Task: estimate the r2SCAN+U result for Ba4NiO6 [R-3c].
Answer: shear elastic modulus 40.1 GPa, E-modulus 103 GPa, ν 0.29, density ρ 6.30 g/cm3, bulk modulus 80.8 GPa and A^U 0.31

Q: What does r2SCAN+rVV10 give for C16H18O6 [P-1]?
A: The electron density-of-states effective mass is 4.3 m₀, the effective density of states in the conduction band at 300 K is 2.3e+20 per cm³, the gap to the next-higher conduction band is 1.37 eV, the hole effective mass m_h* is 4.7 m₀, the valence-band density-of-states effective mass is 9.0 m₀ and the effective density of states in the valence band at 300 K is 6.7e+20 per cm³.

Q: What does r2SCAN+rVV10 give for AgHgSI [Pmma]?
A: The a-axis electron effective mass is 0.26 m₀, the electron m* (∥ c) is 0.28 m₀ and the electron effective mass along the b axis is 0.40 m₀.

Task: estimate the r²SCAN result for Zr4Co3Rh [R-3m].
Answer: electronic DOS at the Fermi energy 0.59 per eV per atom